Computed values

FeHfMnRh in #216 by LDA -> net magnetic moment 1.1 μB/atom
La2Pt8P in Amm2, +1.6% uniaxial strain along [100] by rMS-RPBEl -> density of states within about 0.4 eV of the Fermi level 0.458 states/eV per atom
Au2Ga in #225 by PBEsol -> elastic constant C44 18.06 GPa, Poisson's ratio (Hill average) 0.461, longitudinal speed of sound in a polycrystal 3.121 km/s, transverse speed of sound in a polycrystal 0.843 km/s, elastic Debye temperature 108.1 K
As2CdCs4 in #166 by PBEsol -> hole mass (harmonic mean over directions) 1.116 m_e, shear modulus (Hill average) 5.59 GPa, Young's modulus (Hill average) 14.63 GPa, elastic constant C11 21.58 GPa, elastic constant C12 8.81 GPa